NiTaO4 (space group I41md), (110) surface, 4.6 Å film / SOGGA / E_vac − E_VBM: 7.03 eV